DFT results

| compound | symmetry | case | experiment | theory | remark | result |
|---|---|---|---|---|---|---|
| rhombohedral Nb3N2 | R-3c | - | - | r2SCAN | - | density ρ 8.20 g/cm³; cohesive energy of the solid 6.91 eV/atom; electronic density of states at the Fermi level N(E_F) 0.507 per eV per atom |
| monoclinic Y4ZrSi | Cm | - | - | r2SCAN | - | cell volume per atom 28.8 Å^3/atom |
| hexagonal KSnAs | P63mc | (10-11) face | - | r2SCAN+rVV10 | may be polar | surface energy σ 0.63 J/m^2 |
| monoclinic Nb2Te3 | C2/m | - | - | r2SCAN+rVV10 | - | E_form -0.54 eV/atom |
| Ca2LaMn2FeO9 | P-3c1 | - | - | r2SCAN+U | - | E_form -2.66 eV/atom |
| CuHfO3 | P-1 | - | - | r2SCAN | - | cell volume per atom 11.1 Å^3/atom |
| tetragonal MoMn3Al2Ge2 | P-4m2 | - | - | r2SCAN | - | magnetisation with non-collinear order allowed 0.48 T; E_FM − E_min (minimum over collinear and non-collinear orders) 64 meV per magnetic atom |
| orthorhombic CuSi3 | Cmmm | - | - | r2SCAN | - | cell volume per atom 17.5 Å^3/atom |
| triclinic V2SiSe5 | P-1 | - | - | r2SCAN+rVV10 | - | E_form -0.76 eV/atom |
| trigonal Ti3Nb2Mn7 | P-3m1 | double counting: fixed, bands: r2scan, kelvin: 600 | - | r2SCAN+DMFT at 600 K with a fixed double counting | - | smaller of the magnetic-ion shares of the valence and conduction band edge states in DMFT, taken as 0 when no gap exists or a wide band sets it 0.00 % |
| Ni2GaAl3As2 | P3m1 | no spin | - | r2SCAN | - | cell volume per atom 17.9 Å^3/atom |
| Hf3P4 | P-3m1 | - | - | r2SCAN+rVV10 | - | magnetic moment 0.00 μB/atom |
| orthorhombic Sb2Se2S | Pnma | - | - | r2SCAN+rVV10 | - | E_form -0.29 eV/atom |
| cubic KCrSe2 | Fd-3m | - | - | r2SCAN+rVV10 fit to orders, Monte Carlo | - | T_C from J_ij fitted to energies of spin configurations 279 K |
| triclinic BeGaSiP3 | P1 | - | - | r2SCAN+rVV10 | - | density ρ 3.12 g/cm³; formation energy with respect to competing phases 10 meV atom⁻¹; cohesive energy of the solid 4.19 eV/atom |
| trigonal Th2HfO6 | P-3m1 | - | - | HSE06 | - | calculated smallest valence-to-conduction band separation at the same k-point 5.36 eV |
| triclinic BaW2O7 | P-1 | - | - | r2SCAN | - | density ρ 6.74 g/cm³; formation energy with respect to competing phases 22 meV atom⁻¹; cohesive energy of the solid 6.41 eV/atom |
| tetragonal Ca2SnSiTe6 | I-42m | - | - | r2SCAN | - | density ρ 4.75 g/cm³; formation energy with respect to competing phases 149 meV atom⁻¹; cohesive energy of the solid 3.29 eV/atom; electronic density of states at the Fermi level N(E_F) 0.02 per eV per atom |
| rhombohedral KTiS2 | R-3m | (11-26) face | - | r2SCAN | - | surface energy σ 0.34 J/m^2 |
| rhombohedral Be4CN | R-3m | - | - | r2SCAN | - | cell volume per atom 7.2 Å^3/atom |
| monoclinic PrZn3WN5 | P21 | - | - | r2SCAN | - | density ρ 7.28 g/cm³; formation energy with respect to competing phases 37 meV atom⁻¹ |
| orthorhombic aluminum orthophosphate | Cmmm | - | AlPO4 (phase not stated): optical gap = 8.1 eV | DD-RSH-CAM | - | calculated E_g 7.23 eV |
| rhombohedral Fe6UO12 | R-3 | - | - | r2SCAN | - | cell volume per atom 10.7 Å^3/atom |
| Mn2HgGa | P4/mmm | (001) surface | - | r2SCAN | - | vacuum work function 3.97 eV |
| rhombohedral Cu7In6TiO14 | R-3 | - | - | r2SCAN | - | shear modulus 37 GPa; modulus of elasticity in tension 101 GPa |
| orthorhombic YTiN | Cmm2 | - | - | r2SCAN | - | max. atomic moment 0.44 Bohr magnetons; μ_0M 0.02 T; magnitude of the spin polarisation of the Fermi-level density of states 4 %; energetic preference for ferromagnetism over the lowest-lying alternative ordering -110 meV per magnetic atom |
| monoclinic GeTeSe | C2/m | - | GeTeSe (α): density = 5.6 g/cm³ | r2SCAN+rVV10 | - | density ρ 4.78 g/cm³; cohesive energy of the solid 3.21 eV/atom |
| monoclinic Cu2SiO3 | C2 | - | - | r2SCAN | - | E_form -1.73 eV/atom |
| Mn2HfTe4 | P2/m | - | - | HSE06 | - | calculated smallest valence-to-conduction band separation at the same k-point 0.77 eV |
| monoclinic Ni3AlSn | P21/c | - | - | r2SCAN | - | E_form -0.36 eV/atom |
| Cu2TiO3(SeO3) | C2/c | - | - | r2SCAN+rVV10 | - | E_form -1.55 eV/atom |
| orthorhombic CaLa2ZrSe6 | Pnnm | - | - | r2SCAN | - | calculated E_g 0.65 eV |